Computed values

Formula & Space group & Case & Functional & Remark & Result \\
\hline
hexagonal BaSrAs₂ & P6̄2m & (101̄0) surface & r2SCAN & on (10−10), with the saddle 0.27 eV below the gas & barrier to splitting gaseous NH3 in r2SCAN 0.00 eV \\
LiTiVO4 & Imma & (110) surface & r2SCAN & on (110), nearest to O and V & barrier to splitting gaseous NH3 in r2SCAN 0.00 eV; barrier to splitting adsorbed NH3 in r2SCAN 1.03 eV; transition-state energy for splitting NH3 in r2SCAN 0 eV; energy of NH3's fragments side by side in r2SCAN -0.41 eV \\
triclinic Nd₅NSe₄ & P1̄ & (103) surface & r2SCAN & on (103), with the saddle 0.24 eV below the gas & barrier to splitting gaseous NH3 in r2SCAN 0.00 eV \\
hexagonal scandium bismuthide & P6₃/mmc & (101̄0) surface & r2SCAN & on (10−10), with the saddle 0.15 eV below the gas & barrier to splitting gaseous NH3 in r2SCAN 0.00 eV \\
rhombohedral La₄Si₂TeS & R3̄m & (011̄8) surface & r2SCAN & on (01−18), N next to La, H to La and Si & barrier to splitting gaseous NH3 in r2SCAN 0.04 eV; barrier to splitting adsorbed NH3 in r2SCAN 0.90 eV; transition-state energy for splitting NH3 in r2SCAN 0.04 eV; energy of NH3's fragments side by side in r2SCAN -1.06 eV \\
hexagonal Sc₃Ni₁₃B₂ & P6/mmm & (0001) surface & r2SCAN & on the ScNi2 side of (0001), with the saddle 0.30 eV below the gas & barrier to splitting gaseous NH3 in r2SCAN 0.00 eV \\
orthorhombic CaSn & Cmcm & (010) surface & r2SCAN & on (010), nearest to Ca and Sn & barrier to splitting gaseous NH3 in r2SCAN 0.55 eV; barrier to splitting adsorbed NH3 in r2SCAN 1.33 eV; transition-state energy for splitting NH3 in r2SCAN 0.55 eV \\
cubic HoNi₄Tl & F4̄3m & (100) surface & r2SCAN & on (100), with the saddle 0.29 eV below the gas & barrier to splitting gaseous NH3 in r2SCAN 0.00 eV \\